polar Pca2_1 Hf0.5Zr0.5O2(001) slab between the Ta faces of two TaN(111) electrodes shorted together, 8 cation planes thick, ordered alloy, rock-salt TaN strained to fit the film, abrupt single-domain model, polarization counted from cubic fluorite, polarized from bottom to top, with one O moved from the film's outermost layer into the electrode at the top interface, one per 79 Å², neutral cell, planes counted from the interface that the polarization points away from by r2SCAN+rVV10 (remark: not checked against measurements; an electrode reconstructed; the defect may be spread over several sites) -> DOS(E_F) of cation plane 1 0.28 per eV per cation, DOS(E_F) of cation plane 2 0.014 per eV per cation, DOS(E_F) of cation plane 3 0.0014 per eV per cation, DOS(E_F) of cation plane 5 6.3e-05 per eV per cation
ferroelectric t-PbTiO3(001) (P4mm) between (001)-oriented platinum plates with no voltage across them, 17 cation planes thick, ending in TiO2, fcc Pt strained to fit the film, abrupt single-domain model, with Al in place of all the outermost cations at its top interface, polarized toward the top interface, reached by spontaneous reversal from the opposite polarity, planes counted from the interface that the polarization points away from by r2SCAN+rVV10 (remark: not checked against measurements) -> DOS(E_F) of cation plane 1 0.056 per eV per cation, DOS(E_F) of cation plane 2 0.0036 per eV per cation, DOS(E_F) of cation plane 3 0.0019 per eV per cation, DOS(E_F) of cation plane 4 9e-05 per eV per cation, DOS(E_F) of cation plane 5 6.3e-05 per eV per cation, DOS(E_F) of cation plane 6 3.5e-06 per eV per cation
t-PbZr0.5Ti0.5O3(001) (space group P4mm) between TiC(001) electrodes in short circuit, 17 cation planes thick, ending in (Zr,Ti)O2, ordered alloy, rock-salt TiC strained to fit the film, abrupt single-domain model, planes counted from the interface that the polarization points away from by r2SCAN+rVV10 (remark: not checked against measurements; the electrode is strained by up to 7.7%) -> DOS(E_F) of cation plane 1 0.0059 per eV per cation, DOS(E_F) of cation plane 2 0.00010 per eV per cation, DOS(E_F) of cation plane 3 7.8e-05 per eV per cation, DOS(E_F) of cation plane 4 3.7e-06 per eV per cation, DOS(E_F) of cation plane 5 1.9e-06 per eV per cation, DOS(E_F) of cation plane 6 1e-07 per eV per cation
polar Pca2_1 Hf0.5Zr0.5O2(001) slab between the N faces of two TiN(111) electrodes shorted together, 8 cation planes thick, ordered alloy, rock-salt TiN strained to fit the film, abrupt single-domain model, polarization counted from cubic fluorite, with 1/2 H added for each outermost cation at its top interface, polarized away from the top interface, planes counted from the interface that the polarization points away from by r2SCAN+rVV10 (remark: not checked against measurements; an electrode reconstructed) -> DOS(E_F) of cation plane 1 0.0013 per eV per cation, DOS(E_F) of cation plane 2 5.8e-05 per eV per cation, DOS(E_F) of cation plane 3 4.1e-06 per eV per cation, DOS(E_F) of cation plane 4 8.8e-07 per eV per cation, DOS(E_F) of cation plane 5 7.4e-06 per eV per cation, DOS(E_F) of cation plane 6 8.7e-05 per eV per cation